- sodium indium rhodium chloride Na2InRhCl6 [R3]: optB88-vdW (remark: doubtful: it includes the strain energy of another functional's geometry) formation energy per atom -1.28 eV/atom
- hafnium zirconium tin sulfide HfZrSn2S8 [C2/m]: HSE06+D3(BJ) formation energy per atom -1.19 eV/atom
- Rb2SnCl2Br4 [C2/m]: PET-MAD-S 1.6+D3(BJ) (machine-learned potential) formation energy per atom -1.68 eV/atom
- Ni2PdPt3Sb6 [R-3]: r2SCAN+rVV10 formation energy per atom -0.37 eV/atom
- francium potassium bromide FrK3Br4 [Cmmm]: r2SCAN+D3(BJ)+SOC formation energy per atom -2.11 eV/atom
- NbNi4Al5 [P4/mmm]: DFT (LDA) formation energy per atom -0.64 eV/atom
- La2ZnSi [Fm-3m]: BLYP formation energy per atom -0.41 eV/atom
- yttrium indium gallium nitride YIn4GaN6 [C2/m]: PET-OMAD-S (machine-learned potential) formation energy per atom -0.20 eV/atom